orthorhombic AlNb3CN3 in Pmm2
functional: DFT (PBE)
formation energy: -0.8 eV/atom

monoclinic Se3Cl2 in P21/c, +1.2% uniaxial deformation along [100]
functional: PBE+D3(BJ)
E(ε) − E(0): 0.196 meV/atom
σ (uniaxial, tension positive): 0.239 GPa